r²SCAN+rVV10 gives the (001) surface of MoPt2 (Immm) (4.1 Å film) a work function of 5.77 eV. DFT (PBEsol) predicts that HfWC (P3m1) has a lowest optical phonon at the zone centre (negative if imaginary) of 118.4 cm⁻¹. r²SCAN+D3(BJ) gives a 2D sheet of 2H-niobium(IV) sulfide (4 layers) a density of states within about 0.2 eV of the Fermi level of 0.896 states/eV per atom. DFT (r2SCAN) gives neutral Si_Ru in LaRu2Si2 (I4/mmm, no. 139) (25-atom cell) a density of states within about 0.4 eV of the Fermi level of 0.512 states/eV per atom. PBE+D3(BJ) predicts that a 2D sheet of MoAsI (R3m, no. 160) (5 layers) has a computed band gap of 0.00 eV. DFT (PBE) predicts that the (100) surface of PdNiGe2 (Pmn21) (3.5 Å film) has a density of states within about 0.2 eV of the Fermi level of 0.613 states/eV per atom. DFT (LDA) predicts that BaSrTi2O6 (I4mm) (remark: doubtful: it includes the strain energy of another functional's geometry) has an energy of mixing from BaTiO3 and SrTiO3 in the P4mm structure of 8.309 meV/atom. r²SCAN+rVV10 predicts that Be2BrCl3 (Cm) has an electron effective mass of 0.60 electron masses. DFT (PBE) gives the (100) surface of MnNbO4 (I-4m2) (3.9 Å film) a magnetic moment of 0.67 μB per atom. CHGNet 0.3.0 (machine-learned potential) gives NiCuO4 (Imma, no. 74) a volume of 11.3 Å³ per atom. DFT (r2SCAN) gives a 2D sheet of Mo2Se2TeS a work function of 5.14 eV. DFT (r2SCAN) predicts that neutral Si_Ge in Ge2SiN4 (I-42d, no. 122) (28-atom cell, from the pure elements) has a formation energy of -2.46 eV. hybrid DFT (HSE06) predicts that the (100) facet of K4NaCl5 (C2/m, no. 12) (19.1 Å film) has an electron affinity of 1.07 eV. DFT (PBEsol) predicts that the (11-20) facet of Ga3PAsSb (P3m1, no. 156) (6.1 Å film) has a computed smallest direct gap of 0.314 eV. DFT (PBEsol) predicts that the (110) facet of NaLiSe (F-43m, no. 216) (4.6 Å film) (remark: doubtful: it includes the strain energy of another functional's geometry) has a surface energy of 0.29 J/m². SevenNet-l3i5+D3(BJ) (machine-learned potential) predicts that a neutral Al vacancy (site 3 of 3) in Al2O3 (R-3) (40-atom cell, Al-rich) has a formation energy of 10.93 eV. DFT (PBEsol) gives the (001) facet of IrPtSi2 (P21/m, no. 11) (18.1 Å film) a computed band gap of 0.00 eV. PBE0@PBE predicts that Cs2TeSe2 (Cmc21) has a computed band gap of 2.06 eV. DFT (r2SCAN) predicts that TiVGe4 (F222, no. 22) has a volume of 15.1 Å³ per atom. PET-OMat-S (machine-learned potential) predicts that Ge_Sb in In2PSb (P3m1, no. 156) (1 in 9) has a substitution energy of 0.56 eV. PBE+D3(BJ) predicts that Cl_S (site 2 of 3) in Ga8Se5S3 (P1, no. 1) (1 in 6) has a lattice constant a of 3.740 Å, a lattice constant b of 6.453 Å, a lattice constant c of 16.22 Å, a mean distance from the doped site to its 3 nearest neighbours of 2.596 Å and a change in volume per atom of 0.974 %. DFT (PBEsol) predicts that Se_P in BaMn2P2 (I4/mmm, no. 139) (1 in 10) has a density of states within about 0.4 eV of the Fermi level of 0.730 states/eV per atom, a spin polarisation near the Fermi level of -30.26 %, a net spin moment of the cell of 13.59 μB and a largest spin moment on one atom of 1.367 μB. PET-OMat-S (machine-learned potential) predicts that Ti2Co4AgAl (Cmmm) has a bulk modulus of 158 GPa. rev-vdW-DF2 gives InGaS2 (R3m, no. 160) a hole mass (harmonic mean over directions) of 0.283 m_e.